Task: estimate the PBEsol result for ZrTiWSi6 (P2).
Answer: density of states within about 0.4 eV of the Fermi level 0.286 states/eV per atom

Task: estimate the PBE result for a substitutional B impurity at the N site (next to 3 Mo and 3 Nb) in Nb2MoN3 (No. 187) (site fraction 1/12).
Answer: density of states within about 0.4 eV of the Fermi level 0.190 states/eV per atom

Task: estimate the r2SCAN result for Pt2SSe2Te (No. 6).
Answer: density of states within about 0.4 eV of the Fermi level 0.244 states/eV per atom

Q: What does r2SCAN+D3(BJ)-ATM give for a substitutional B impurity at the Si site (site 2 of 6) in Si3CGe2 (No. 8) (site fraction 1/18)?
A: The density of states within about 0.4 eV of the Fermi level is 0.063 states/eV per atom.

Task: estimate the PBEsol result for Fe3NiAu4 (No. 10).
Answer: density of states within about 0.4 eV of the Fermi level 0.859 states/eV per atom, spin polarisation near the Fermi level -60.80 % and largest spin moment on one atom 2.889 μB

Task: estimate the r2SCAN+rVV10 result for neutral Si on the Ge site (3-fold site) in Ge2Si3C3Sn2 (No. 156) (30-atom simulation cell).
Answer: density of states within about 0.4 eV of the Fermi level 0.076 states/eV per atom

Q: What does PBE give for a substitutional Cl impurity at the P site in In2TeP (No. 166) (site fraction 1/7)?
A: The density of states within about 0.4 eV of the Fermi level is 0.281 states/eV per atom.

Q: What does PBEsol give for Cd substituting for Cu (next to 3 Al, 6 Cu and 3 Pt) in PtCu4Al2 (R3m) (6.25% Cd)?
A: The density of states within about 0.4 eV of the Fermi level is 0.340 states/eV per atom.

Q: What does PBEsol give for a neutral vacancy on the P sublattice in molybdenum phosphide (MoP) (No. 156) ((0001)-oriented, in-plane biaxial strain of +1.2%, supercell size 36 atoms)?
A: The density of states within about 0.4 eV of the Fermi level is 0.531 states/eV per atom.

Task: estimate the r2SCAN result for neutral Cu in an interstitial position in TaMoSe3Te (No. 156) (24-atom simulation cell).
Answer: density of states within about 0.4 eV of the Fermi level 0.395 states/eV per atom

Q: What does PBEsol give for Mn3Ir2Al3 (No. 187)?
A: The density of states within about 0.4 eV of the Fermi level is 0.557 states/eV per atom and the largest spin moment on one atom is 3.184 μB.

Q: What does PBE give for neutral H in an interstitial position in YB2C2 (No. 12) (30-atom simulation cell)?
A: The density of states within about 0.4 eV of the Fermi level is 0.149 states/eV per atom.